Simulation summary

Within HSE06, H interstitial defect in amorphous InGaZnO4, cooling rate = 270 K/ps (remark: a learned potential made the glass; not checked against measurements; leaves out levels buried in the valence band; some of its traps are shallow in r2SCAN, and may ionise in a larger cell) is found to have a standard deviation over sites of the filled Kohn-Sham defect level (charge -1, as a hydroxyl beside two trapped electrons) of 0.44 eV.